formula	space group	method	result
CsVAs2S7	C2	HSE06	mean nearest-neighbour (NN) distance of arsenic for a coordination number of 4 2.168 Å
Zn3Al3As2PS3	Cm	PBEsol	mean nearest-neighbour (NN) distance of arsenic for a coordination number of 4 2.410 Å; mean nearest-neighbour (NN) distance of phosphorus for a coordination number of 4 2.337 Å
orthorhombic AsCaIr₄LaP₃	Imm2	r2SCAN	mean nearest-neighbour (NN) distance of arsenic for a coordination number of 4 2.521 Å